## FeSbO₄ (131) surface in Cmmm, #65, outermost layer O, subsurface O and FeSb, from the bulk band edges
HSE06 results
electron affinity (EA): 4.54 eV

## α-Cr₂O₃ (01-12) surface, outermost layer O, subsurface Cr, from the bulk band edges
HSE06 results
electron affinity (EA): 2.21 eV
experiment: Cr2O3 (R-3c): electron affinity = 3.93 eV

## ordered Sn₀.₂₅Ge₀.₅Si₀.₂₅ (001) surface in I-42d, #122, outermost layer 2 Ge, subsurface SnSi, from the bulk band edges
HSE06 results
electron affinity (EA): 3.75 eV

## SrCaTi2O6 in Pmc21, (210) surface, ending in O over O, O and SrCaTi2, from the bulk band edges
HSE06 results
electron affinity (EA): 3.70 eV

## MnF5 in P21, (011) surface, ending in F over F and F, from the bulk band edges
r²SCAN+rVV10 results
remark: The electron affinity lies outside the usual range, so it may be wrong
electron affinity (EA): 9.25 eV

## CsCl-type CsI (211) surface, outermost layer CsI, subsurface CsI, from the bulk band edges
r²SCAN+rVV10 results
electron affinity (EA): 0.92 eV
experiment: CsI (Pm-3m): electron affinity = 0.1 eV

## Zn₂OSe (110) surface in I-42d, #122, outermost layer Zn, subsurface OSe, from the bulk band edges
r²SCAN results
electron affinity (EA): 4.76 eV

## CsPb(CO₃)F (10-10) surface in P-6m2, #187, outermost layer PbF, subsurface O, from the bulk band edges
HSE06 results
electron affinity (EA): 1.87 eV